First-principles data

crystal; symmetry; system; functional; Bader charge on Cr at the saddle point [e]; transition-state chromium magnetic moment [μ_B]; relaxation volume at the saddle point [Å^3]; d_min(Cr-N) at the TS [Å]; d_min(Cr-Nb) at the TS [Å]
tetragonal N3Nb4; I4/mmm, tetragonal; Cr diffusion via vacancies, Nb-site substitutional–vacancy pair, vacancy also on the Nb site; DFT (r2SCAN); 1.16; 2.15; -6.8; 2.06; 2.54